Calculated properties

Within r2SCAN molecular dynamics, the recoil ejection of SiH2 from the surface of initially bare Si(100), with buckled dimers (p(2×2)), then modified (added HBr: 5.1 per nm²) (kick along the outward normal to the group SiH2 as a whole, which has 2 Si-Si bonds to the surface and whose Si lies 2.05 Å below the highest atom, 1.18 nm² cell at 0 K, one trajectory after a recoil of 6.18 eV) is found to have a largest force drawing SiH2 back toward the surface of 3.69 eV/Å, a vertical displacement of SiH2 at maximum force of 0.97 Å, a θ of ejected SiH2 (from the normal, on clearing the surface) of 5 °, a lateral center-of-mass kinetic energy of SiH2 upon detachment from the surface of 0.00 eV, an E_kin (rot. + vib.) of the outgoing SiH2 as it escapes the surface of 0.01 eV and a slab kinetic energy as SiH2 clears the surface of 0.58 eV.